First-principles data

Crystal & Space group & System & Functional & Remark & Result \\
\hline
Al3PAsSb & P3m1, trigonal & - & MACE-MPA-0 (machine-learned potential) & - & formation energy -0.37 eV per atom \\
LaYAl2O6 & P4/mmm & - & DFT (r2SCAN) & - & computed band gap 3.70 eV \\
Ni2Cl3Br & C2/m & sheet, 1 layer & r2SCAN+rVV10 & - & electron affinity 4.98 eV \\
MoCo2B4 & Immm & (001) surface, 12.4 Å film & DFT-PBEsol & - & density of states within about 0.2 eV of the Fermi level 0.389 states/eV per atom \\
Ga2In3P3As2 & Imm2, orthorhombic & neutral Ga-on-P antisite defect (site 2 of 3), supercell size: 30 atoms, reference: pure elements & DFT (LDA) & - & formation energy 2.12 eV \\
TiZrHf6C2N6 & Pm, monoclinic & - & DFT-PBE & - & density of states within about 0.4 eV of the Fermi level 0.294 states/eV per atom; energy of mixing from Hf3ZrCN3 and Hf3TiCN3 in the R3m structure 4.995 meV/atom \\
Sn6CuAu5 (10-10) & P-3m1, trigonal & 3.7 Å thick layer & vdW-DF-C09 & - & density of states within about 0.2 eV of the Fermi level 0.567 states/eV per atom \\
Mo2S2SeTe & - & Fe substituting for Mo (next to 3 S, 2 Se and 1 Te) in a sheet, 12.5% Fe & DFT-PBE & doubtful & ionization potential 4.19 eV \\
ordered Sc0.8Al0.2N & I4/m, tetragonal & - & PET-OMAD-S (machine-learned potential) & - & shear modulus (Hill average) 158.0 GPa; Young's modulus (Hill average) 378.7 GPa; elastic constant C11 413.6 GPa; elastic constant C12 113.6 GPa; elastic constant C13 106.6 GPa; elastic constant C33 400.9 GPa \\
ordered Ge0.5Si0.5O2 & P-421m, tetragonal & - & DFT (LDA) & - & volume 8.4 Å³ per atom \\
2H-LiNbS2 & P63/mmc & (11-20) surface, 8.4 Å film & DFT-PBE & doubtful: the gap is so narrow that the bands may be crossed or inverted & computed band gap 0.12 eV \\
Bi2Sb2S3Te3 & Cm, monoclinic & sheet, 1-layer-thick film & PBE+D3(BJ) & - & formation energy -0.17 eV per atom \\